First-principles data

β-silicon nitride, Ti_Si-Mg_Si, charge state -2 by r2SCAN meta-GGA => net Bader charge of one nitrogen atom located 3.0 Å from the centre of the defect -2.28 e, Bader charge of one N atom 3.2 Å from the defect center (lower value of the 2 types at that distance) -2.28 e, N QTAIM charge (single atom, 3.2 Å from the defect centre, higher-valued of 2 site types there) -2.11 e, net Bader charge of one silicon atom located 3.6 Å from the centre of the defect 3.08 e, net Bader charge of one silicon atom located 3.7 Å from the centre of the defect 3.08 e, average partial charge from Bader analysis of 2 silicon atoms 3.9 Å away from the defect center 3.09 e
AlN (aluminum nitride), Al_N, charge +4, atom: N with 5 Al at 1.93 to 2.07 Å, 2.1 Å from the defect by r2SCAN meta-GGA (remark: metastable, as the same atoms form a lower defect) => ground-state partial charge on nitrogen from Bader analysis -2.47 e, change in N Bader charge relative to the perfect crystal -0.07 e